DFT results

Sc4AsSb2Bi (P2/m), -3.6% biaxial strain in the (001) plane | r2SCAN (remark: without LO-TO splitting) | ω<sub>max</sub>(Γ): 274 cm⁻¹
4H-zinc sulphide (P6<sub>3</sub>mc, No. 186), +1% [0001] uniaxial strain | DD-r2SCANH (remark: doubtful: the result may owe much to the strain of another method's geometry) | computed smallest valence-to-conduction band gap at the same k-point: 3.682 eV; vs expt.: unstrained ZnS (4H, P63mc): band gap = 3.85 eV